Crystal  Space group  Theory  Lowest optical phonon at the zone centre (negative if imaginary) [cm⁻¹]
Sc8Zr2ZnIn  I4/mmm  MACE-MPA-0 (machine-learned potential)  66.81